| formula | space group | case | functional | remark | result |
|---|---|---|---|---|---|
| HfMoGe | Pnma | +0.5% uniaxial strain along [010] | HISS | - | density of states within about 0.4 eV of the Fermi energy 0.288 states/eV per atom; strain energy Es 0.162 meV atom⁻¹; tension-positive uniaxial stress 0.704 GPa |
| Cs3Rb2AuSb2 | R-3m, rhombohedral | - | HISS | - | computed Eg (direct) 2.096 eV |
| Hf4InPtN2 | P-6m2, hexagonal | - | HSEsol | - | atomic volume 16 Å3/atom |
| TaSi | P-6m2 | - | SCAN | - | atomic volume 16 Å3/atom |
| high-temperature hexagonal barium aluminate | - | -1.5% uniaxial strain along [1-100] | r²SCAN | - | lowest optical phonon frequency at Γ (imaginary shown as negative) 64.20 1/cm |
| cubic Cs2NaAlF6 | Fm-3m, cubic | -2% biaxial strain in the (001) plane | PET-OMat-S (machine-learned potential) | without LO-TO splitting | maximum zone-center phonon frequency (no LO-TO splitting) 504 1/cm |
| MgHgZn2Se4 | P3m1 | on the lattice of MgHgZn2S4 | ωB97X | - | computed Eg 6.2 eV |
| Ba2Sr2AsSe2I | P2/m, monoclinic | - | GGA-PBEsol | - | hole effective mass (harmonic mean over directions) 0.418 m0; GH 20.83 GPa; polycrystalline Young's modulus (Hill) 52.47 GPa; highest Γ-point phonon frequency of the simulation cell 146.8 1/cm; excess enthalpy over a mechanical mixture of P2/m Ba4AsSe2I and P2/m Sr4AsSe2I 19.84 meV atom⁻¹; Voigt-Reuss-Hill Poisson ratio ν_VRH 0.260 |